Crystal  Symmetry  Functional  Result  measured
trigonal Rb2PrTe2Br  P-3m1, no. 164  r2SCAN+rVV10  splitting between the lowest and next conduction bands at the conduction band minimum 1.95 eV; minimum splitting between the top two valence bands near the VBM 0.00 eV; lowest hole effective mass in any crystal direction 0.47 m_0; absolute VBM offset between spin channels 0.00 eV; splitting between the top two valence bands at the VBM 0.00 eV  -
trigonal IrPt3Sn4  P-3m1, no. 164  r²SCAN  mass per unit volume 12.95 g cm⁻³; decomposition energy (negative if stable) -1 meV atom⁻¹; cohesive energy E_c 5.18 eV/atom; density of states at the Fermi energy 0.36 per eV per atom  -
trigonal Ca3In2S4  P-3m1, no. 164  r2SCAN+rVV10  mass per unit volume 3.68 g cm⁻³; decomposition energy (negative if stable) 52 meV atom⁻¹; cohesive energy E_c 4.46 eV/atom  -
hexagonal YNi4In  P63mc, no. 186  r²SCAN  K_0 145 GPa  -
trigonal Ni5MnO6  P-3m1, no. 164  r2SCAN+U  K_0 203 GPa  -
spinel Fe2GeO4  -  r2SCAN+U  mass per unit volume 5.50 g cm⁻³; decomposition energy (negative if stable) -43 meV atom⁻¹  density = 5.55 g/cm³ (spinel)
hexagonal Cr3TeSe3  P63/m, no. 176  r²SCAN  Wulff-averaged surface energy 0.34 J m⁻²; percentage of total facet area from the dominant form in the equilibrium morphology 53 %; flatness of the minimum-surface-energy crystal shape 1; elongation ratio of the Wulff shape 1.9; sphericity (Wulff construction) 0.89; formation energy E_f of 5 nm NPs -0.564 eV/atom  -
monoclinic LiScHfZrS6  C2, no. 5  r2SCAN+rVV10  K_0 43 GPa  -